{"formula": "a-Hf2Si2O5N2", "case": "reaction Si-O + H2O → Si-OH + H-O of one molecule with one Si-O bond, at one 1.64 Å bond picked for a low transition state, with the attacked Si bonded to 3 O and 1 N, and the leaving O to 1 Si and 2 Hf at angles of 90° and 138° to the bond", "xc": "transition-state theory on r2SCAN+rVV10", "remark": "not checked against measurements; a learned potential made the glass; other bonds change too; the search is unsure in glasses with a metal; the attacked bond doesn't fully break; no tunnelling or back reaction", "log10 per-bond rate (s⁻¹, equilibrated with 1 bar of gas, 400 °C)": 6.1, "log10 per-bond rate (s⁻¹, equilibrated with 1 bar of gas, 900 °C)": 5.7}
{"formula": "an O vacancy near the interface of SiO2 on Si(001) (model 2)", "case": "5.2 Å into the amorphous SiO2 from interface 1, at a site bonded to 2 Si", "xc": "HISS", "remark": "one site in one model; one charge is only metastable; the same calculation in HSE06 missed its lab check", "E_t − E_v (+2/0), Si [eV]": -0.38, "E_t − E_v (+1/0), Si [eV]": -1.43}